## Si dangling bond with three N back-bonds plus an added S atom near the interface between SiO2 and Si3N4, 6.8 Å into the a-Si3N4 from interface 1
HISS results
remark: one site in one model; a nearby site is lower; a lower state of another sort isn't counted; the site was built around H, so may be tight; a lower structure may be missing; the passivant also bonds to other atoms; its rebonding leaves an atom further out short of a bond; not checked against measurements
binding energy (positive if bound) relative to a free S atom (charge 0 before and after): 3.12 eV

## a Ga dangling bond (backed by three N) with added S near the interface of Si3N4 on the polar faces of GaN, 0.6 Å into the GaN from interface 1, the Ga face, (0001), of GaN against Si3N4
DFT (r2SCAN) results
remark: one site in one model; the defect moves or rebonds away from this site; the site was built around H, so may be tight; a lower structure may be missing; the passivant also bonds to other atoms; not checked against measurements
binding energy (positive if bound) relative to a free S atom (charge -1 before and after): 3.54 eV
binding energy (positive if bound) relative to a free S atom (Fermi level at the CBM of GaN): 3.54 eV